Calculated properties

compound, space group, case, method, remark, result
wurtzite aluminum nitride, "P6_3mc, hexagonal", "Be-on-Al substitution adjacent to a Zr-on-Al substitution, most stable configuration of each charge state", HSE06, not checked against measurements, "change in charged-state formation energy at E_F = VBM, q = -1, hydrostatic ΔV/V = -1.5% 103 meV; change in charged-state formation energy at E_F = VBM, q = -1, hydrostatic ΔV/V = +1.5% -104 meV; formation energy at -2% (001) biaxial strain relative to the unstrained crystal, charge state -1, Fermi level at the valence band maximum 549 meV; formation energy at +2% (001) biaxial strain relative to the unstrained crystal, charge state -1, Fermi level at the valence band maximum -605 meV; formation energy at -1% strain under [100] uniaxial stress relative to the unstrained crystal, charge state -1, energetically most favourable orientation, Fermi level at the valence band maximum 76 meV; formation energy at +1% strain under [100] uniaxial stress relative to the unstrained crystal, charge state -1, energetically most favourable orientation, Fermi level at the valence band maximum -124 meV"
organosilicate glass (SiCOH) with one methyl group to three Si (modelled as Si30C10O55H30), -, "reaction Si-O + CH3OH → Si-OCH3 + H-O of one molecule with one Si-O bond, at one 1.63 Å bond picked for a low product, with the attacked Si bonded to 3 O and 1 C, and the leaving O to 2 Si at an angle of 151° to the bond", rev-vdW-DF2 on r2SCAN+rVV10 geometries, the same calculation in r2SCAN+rVV10 missed its lab check on reaction energies; the glass is a bond-switching model, "Δ_rE relative to the infinitely separated molecule and glass, negative if exoergic -0.77 eV"
amorphous In-Zn-O with In:Zn = 1:3, -, "O atom (bonded to 4 Zn; 3.11 Å from the defect) at interstitial H (charge +1; as a hydroxyl; nearest metals Zn at 2.2 Å, Zn at 2.5 Å, In at 2.7 Å, In at 2.8 Å and Zn at 2.8 Å)", LAK on r2SCAN geometries, such values missed their lab check; a learned potential made the glass, ¹⁷O quadrupolar coupling constant C_Q 1.88 MHz
Ga dangling bond back-bonded to three As atoms near the HfO2/GaAs(110) interface, -, "1.0 Å into the GaAs from interface 1, the upper (110) face of GaAs against HfO2, total charge +1, reaction: Ga-H + H on an anion → bare Ga + H2", r2SCAN, one path at one site in one model; not checked against measurements, reverse reaction barrier 0.30 eV
"Si(111), with one F on each top Si atom", -, "Al atom (in C2H6AlCl; bonded to 2 C and Cl, and to F of the surface) of reacted AlMe2Cl (turned into C2H6AlClF (with F from the slab, on Si)), coverage 0.87 per nm²", HSE06 ΔSCF on r2SCAN+rVV10 geometries, "its lab check passed, but had no case like this; an idealized termination; its calibration, in a metal, may not carry over; other products may be lower", "Al 2p3/2 core-level binding energy (CLBE, from the surface's pre-adsorption vacuum level, aligned to one measured peak) 79.61 eV"
a-HfO2/a-In3GaZn2O8 stack, -, O atom (bonded to 1 Zn at 1.95 Å and 2 Hf at 2.09 to 2.16 Å; 3.1 Å from the defect's centre; 0.2 Å into the amorphous HfO2 from the interface) at interstitial O (charge -2; 0.8 Å into the amorphous In3GaZn2O8 from the interface) in a stack, r2SCAN ΔSCF on HSE06 geometries, atoms' shifts narrowly missed their lab check; one small model of the interface; includes a wider rearrangement of the stack, "O 1s BE shift (reference: mean peak position inside the amorphous HfO2, defect absent) -0.25 eV"
α-cristobalite SiO2(101) with 4.9 single silanols per nm², -, "band of the rock of CH3 bonded to N (mixed with the antisymmetric deformation of CH3 bonded to N; the highest in wavenumber of 3 such; 2 modes per cell) at the reacting site after the step O-SiMe3* + ZrCp(NMe2)3 → O-Zr(C5H5)(NMe2)2* + SiMe3(NMe2) (earlier: SiMe3(NMe2) binds at O-H and loses NMe2 as HNMe2), 1.6 nm² cell", r2SCAN+rVV10, the product may have lower forms, portion of the band attributable to the stated motion 65 %
HfZrO4 (HZO), "Pc, monoclinic", "W-on-Hf substitution, polar orthorhombic phase, Hf and Zr in alternate (001) planes, charge -1, spin 3/2, about C1 symmetry, nucleus: Zr with 7 O at 2.05 to 2.29 Å, 3.42 Å from the atom with the most spin", HSE06, not checked against measurements, C_Q(⁹¹Zr) 17.7 MHz; η 0.77
Ta2C, P-3m1, "interstitial F, most stable site, F next to 4 Ta, F taken from HF with release of H2", RPBE on rescaled r2SCAN geometries, not checked against measurements, dissolution energy neglecting zero-point vibrations 2.39 eV; energy of solution corrected for zero-point vibrations using r2SCAN frequencies 2.38 eV
"the intermediate in the aqueous cleavage of the Si-Si bond of SiH-Si at a corner of a ten-atom cage cut from silicon and capped with H, as on a (111) face (a cluster model of silicon) by water (helped by NH3)", -, "3 further explicit waters, etchant at 1 mol/L, direct path with no adduct; at this point: with the bond broken and a new group on the center", B3LYP-D4/C-PCM, -, Si–Si(leaving group) distance 2.932 angstrom; silicon–oxygen distance in the new bond 1.744 angstrom; entering group–reaction centre–leaving group bond angle 174 deg
amorphous LaAlO3, -, "reaction Al-O + H2O → Al-OH + H-O of one molecule with one Al-O bond, at one 1.78 Å bond picked as typical, with the attacked Al bonded to 4 O, and the leaving O to 2 Al and 1 La at angles of 114° and 122° to the bond", r2SCAN+rVV10, not checked against measurements; a learned potential made the glass; other bonds change too; the search is unsure in glasses with a metal, initial-state energy (molecule next to the bond) referenced to the free gas and the bare glass -0.48 eV
4H-silicon carbide, "P6_3mc, hexagonal", "As-on-Si substitution adjacent to a Ti-on-Si substitution, 4H polytype, charge 0, spin 1/2, on the hexagonal site of Si and the quasi-cubic site of Si, about Cs symmetry, nucleus: C with 2 Si at 1.86 Å, 1 As at 1.89 Å and 1 Ti at 2.13 Å, 2.13 Å from the atom with the most spin", HSE06, -, ¹³C hyperfine A-tensor eigenvalue closest to zero -13.1 MHz; intermediate-magnitude principal value of the ¹³C hyperfine tensor -15.8 MHz; largest-magnitude principal value of the ¹³C hyperfine tensor -15.9 MHz; core polarisation term of the ¹³C isotropic HFCC 2.27 MHz
"F-covered Si0.5Ge0.5(100) surface (2×1, 1 F on each dimer atom)", -, "etch step F2(g) → F (on a further Ge and a further Si) + F (on the site's neighbour Si), with the surface's Ge-Si parted (the first reaction of F2 near the Ge-Si dimer bond of (*Ge)(*Si)(*SiF)GeF), at a site with one Ge that starts bonded to F at 1.75, Si at 2.40, Si at 2.47 and Ge at 2.44 Å, 1.22 nm² cell", r2SCAN+rVV10, one random arrangement of the alloy; the saddle may be that of another motion, TS bond distance of the F–F bond cleaved in the reaction 1.40 angstrom
rock-salt TiN, Fm-3m, S on Ti's site, r2SCAN, not checked against measurements, "algebraically smallest eigenvalue of P_ij, the elastic dipole tensor (positive if the crystal expands) 5.0 eV; intermediate eigenvalue of the elastic dipole tensor (positive for lattice expansion) 5.0 eV; largest principal value of the elastic dipole tensor (positive for lattice expansion) 10.7 eV"
O-vacancy defect near the Hf0.5Zr0.5O2(100) (orthorhombic)/Al2O3 (amorphous) interface, -, "0.8 Å into the orthorhombic Hf0.5Zr0.5O2 from interface 1, total charge 0, reaction: the O vacancy + H2 → 2 H on its cations", r2SCAN + harmonic transition-state theory, "one path at one site in one model; the bonds that change differ from those named; a carrier stays in the bands, so the reacting atoms have another charge; only H's modes are counted; no tunnelling; not checked against measurements", deuterium kinetic isotope effect (k_H/k_D) for the backward reaction at 125 °C 3.5; deuterium kinetic isotope effect (k_H/k_D) for the backward reaction at 400 °C 2.2
CuAl2 (copper dialuminide), "I4/mcm, tetragonal", "free-standing 0.8 nm thick (100) film, 8 atomic planes, both surfaces truncated at the Al plane 1.09 Å above the next Al plane, ordered array of 3.5 N adatoms per nm² on the upper surface, current in the [010] direction at 300 K", RPBE on rescaled r2SCAN geometries, not checked against measurements; partly reconstructed from the ideal cut, "ballistic conductance normalised to width 5.42 G₀/nm; ballistic conductance per unit area 0.515 ×10¹⁵ S/m²; ballistic conductance per unit area normalised by its bulk value 0.547; conductivity normalised by its bulk value at the same constant τ 0.304; G_bal/G_bal,clean along the same crystal direction 0.703"
rutile titanium dioxide, "P4_2/mnm, tetragonal", "Ir-on-Ti substitution, spin magnetic moments of 3 and 2 μB in charge states +2 and +1, respectively", r2SCAN + one-dimensional multiphonon theory with HSE06 coupling, "depends on the cell's size; from an extrapolated curve; other routes probably dominate; such values missed their lab check badly, and real capture can be far faster", direct MPE electron capture cross section at 300 K (initial charge +2) 1.7e-18 cm²
an extra Ir atom in amorphous Ga2O3, -, "charge -1, mean over cells' lowest sites", r2SCAN, a learned potential made the glass; charge or spin leaves the guest in some cells, Q_B(Ir) 0.28 e; total magnetization 0.0 Bohr magnetons
single adatom of Re on a one-layer-thick WS2 sheet, -, -, rev-vdW-DF2, "the same calculation in r2SCAN+rVV10 missed its lab check on barriers; the adatom is metastable, as it's lower once it enters or rearranges the surface; assumes that the spin changes freely along the path", hopping barrier along the easiest diffusion direction 1.018 eV
amorphous In-Ga-Zn oxide (In:Ga:Zn = 1:3:6), -, "O atom (bonded to 2 Ga and 1 Zn; 3.02 Å from the defect) at an O vacancy (charge 0; the missing O was bonded to 2 Ga and 2 Zn; nearest metals Ga at 1.5 Å, Zn at 1.6 Å, Zn at 2.3 Å, Ga at 2.7 Å and Ga at 3.5 Å)", r2SCAN, not checked against measurements; a learned potential made the glass; with the core hole its sign may differ, "O 1s BE shift (initial state only) vs. mean O BE of the defect-free film 0.49 eV; ΔE_B(O 1s, initial state) with respect to the same site in the defect-free cell -0.11 eV"
interstitial Ga near the interface of amorphous SiO2 on amorphous InGaZnO4 (model 2), -, "0.5 Å into the amorphous InGaZnO4 from interface 2, bonded to 5 O at charge +3, bonded to 1 In + 3 O at charge +1", HSE06, one site in one model; the defect moves or rebonds away from this site, "net spin moment of the cell at charge +2 1 Bohr magnetons; length of the shortest bond formed by the Ga atom, with O, charge state +2 1.840 angstrom; partial charge of the gallium atom from intrinsic atomic orbitals, charge state +2 1.10 e; largest Hirshfeld-projected spin on any one atom, an In atom, charge state +2 0.61 Bohr magnetons"
gaseous ZnMe(Me-amd), -, "name: (N,N'-dimethylacetamidinato)(methyl)zinc", G0W0@ωB97X-D3(BJ)//ωB97X-D3(BJ), -, "binding energy of occupied level 1 counted down from the HOMO, degenerate levels counted once 7.8 eV"
adsorbate-free monoclinic ZrO2(001) surface, -, "ordered monolayer of the sulfonic acid C18H38O3S (R-SO3H → RSO3* + H*, R = octadecyl, H* on a surface anion), molecules packed at 2.48 per nm², 2 to a cell", optB88-vdW on rev-vdW-DF2 geometries, this kind of calculation missed its lab check; such changes were mostly too negative; the surface may rebuild to a lower form; includes a rearrangement of the surface, WF shift vs. uncoated substrate (flat-band vacuum-level step) -1.03 eV
reaction Mo(PhMe)2* → Mo(cyclo[C(CH2)CHCHCHCHCH])(PhMe)* + H* on Mo(110) precovered with 1.1 PhMe per nm², -, 1.75 nm² of surface per periodic cell, harmonic transition-state theory on RPBE//rev-vdW-DF2, "the barrier may be far too high, as the path may not begin at the reactant's lowest pose; any barrier to entering the layer is left out; may be too fast, as any rise to the separated fragments isn't counted", "log10 of the probability of reaction per impinging gas molecule at 300 °C, provided the layer does not block it -11.8"